Computed values

Q: What does r²SCAN give for V2GaN (space group R-3m)?
A: The lowest ω_opt(Γ) (< 0 if imaginary) is 120.6 cm⁻¹, the phonon-limited basal-plane resistivity at room temperature is 37.75 uOhm cm, the phonon contribution to the c-axis resistivity at room temperature is 36.65 uOhm cm, the electron-phonon coupling constant λ is 0.878 and the electron mean free path (EMFP) at room temperature is 2.080 nm.

Q: What does HSE06 give for HgRbCsTe (space group F-43m)?
A: The ΔH_f is -0.83 eV/atom.

Task: estimate the SevenNet-l3i5 (machine-learned potential) result for In3Ga2N4As (space group R3m).
Answer: lowest ω_opt(Γ) (< 0 if imaginary) 44.02 cm⁻¹

Task: estimate the PET-OMat-S (machine-learned potential) result for HfAu2 (space group P6/mmm).
Answer: ΔH_f -0.47 eV/atom

Task: estimate the r²SCAN result for AlBAs2 (space group R3m) (at p = 20 GPa).
Answer: unit-cell edge length a 3.482 Å, unit-cell parameter c 35.56 Å, ρ 5.007 g/cm3, mean distance to the closest neighbouring atom 2.106 Å, shortest Al–neighbor distance in the first coordination shell 2.253 Å and maximum first-shell bond length around aluminum 2.334 Å

Task: estimate the r2SCAN+D3(BJ)-ATM result for SrScAg5 (space group I-4m2).
Answer: volume per atom 20.9 A^3/atom

Task: estimate the HSE06 result for L21 Fe2MnSi (shear strain of +2.4% between the [110] and [001] directions) (remark: doubtful: the cells may be in different spin or electronic states, so their differences needn't come from the stated change).
Answer: lowest ω_opt(Γ) (< 0 if imaginary) 171.2 cm⁻¹

Q: What does HSE06 give for CoMoF6 (space group R-3) (remark: not the ground state; without LO-TO splitting)?
A: The highest Γ-point phonon frequency is 660 cm⁻¹.

Q: What does PET-OMAD-S+D3(BJ) (machine-learned potential) give for KRbS (space group P4_2/mmc)?
A: The compression modulus is 21 GPa.

Q: What does MACE-MPA-0 (machine-learned potential) give for Al2BPAs2 (space group P3m1) ((0001) in-plane biaxial strain of +1%)?
A: The volume per atom is 19.7 A^3/atom.

Task: estimate the HSE06 result for Ga3PtMg (space group I4mm).
Answer: volume per atom 17.9 A^3/atom

Task: estimate the PBEsol+SOC result for GaAgPdPt (space group P4mm) (using the PtPdAgAl cell parameters).
Answer: calculated bandgap 0.00 eV

Task: estimate the r2SCAN+rVV10 result for Mn2CuAs2O8 (space group P-1) (using the CuZn2As2O8 cell parameters).
Answer: magnetic moment 0.84 Bohr magnetons per atom

Q: What does LDA give for CaPb2Cl6 (space group C2/m) (remark: doubtful: it includes the strain energy of another functional's geometry)?
A: The ΔH_f is -1.73 eV/atom.

Q: What does DD-r2SCANH give for Sn3S2Se4 (space group Cm) ((001) in-plane biaxial strain of +0.5%)?
A: The calculated bandgap is 1.68 eV.

Task: estimate the r²SCAN result for CsYTe2 (space group P63/mmc).
Answer: ρ 4.980 g/cm3, mean distance to the closest neighbouring atom 3.292 Å, unit-cell edge length a 4.540 Å, unit-cell parameter c 17.82 Å and mean Y-site bond distance (CN = 6) 3.120 Å

Q: What does HSE06 give for MgBa2SeO6 (space group Fm-3m) (using the Ba2MgTeO6 cell parameters)?
A: The calculated bandgap is 2.41 eV.

Task: estimate the BEEF-vdW result for CaInGe (space group P3m1).
Answer: near-Fermi-level density of states (DOS, window half-width ≈ 0.2 eV) 0.396 states/eV per atom and Fermi velocity averaged over the Fermi surface 5.855 10⁵ m/s

Measurements on unstrained Ga2S3 (Cc) find a band gap of 2.8 eV.
Q: What does HSE06 give for monoclinic Ga2S3 (space group Cc) (-1% uniaxial strain along [010])?
A: The calculated bandgap is 2.92 eV.

Q: What does LMBJ give for LiYSSe (space group R3m)?
A: The hole eff. mass (directional harmonic avg.) is 1.046 m₀.

Task: estimate the PBEsol result for MoTi4Nb (space group P3m1) (remark: without LO-TO splitting).
Answer: highest Γ-point phonon frequency 260 cm⁻¹

Q: What does r²SCAN give for In3AlAs4 (space group I-42m)?
A: The unit-cell edge length a is 5.997 Å, the unit-cell parameter c is 11.98 Å, the ρ is 5.175 g/cm3 and the mean distance to the closest neighbouring atom is 2.533 Å.

Q: What does LDA give for ordered In0.5Ga0.5BSb2 (space group Amm2)?
A: The volume per atom is 23.6 A^3/atom.

Task: estimate the rVV10 result for ordered LuI0.5Cl0.5Br2 (space group P1) (using the In2IClBr4 cell parameters) (remark: without LO-TO splitting).
Answer: highest Γ-point phonon frequency 236 cm⁻¹